Calculated properties

PdKRbSb₂ (Cmcm) was studied in r2SCAN+rVV10, where its crystallographic density Dx equals 4.79 g/cm3 and its energy of cohesion equals 2.95 eV per atom. Cs₃P₇ (R3c) was studied in r2SCAN+rVV10, where its net magnetic moment μ equals 0.00 μB per atom.